First-principles data

| Crystal | Space group | System | Functional | Result |
|---|---|---|---|---|
| ZrTiSiGe | Pm | - | PBEsol | density of states within about 0.4 eV of the Fermi level 0.407 states/eV per atom |
| TiNiGe | Pnma | (0 1 0) face, slab thickness = 3.8 Å | PBE | work function 4.37 eV |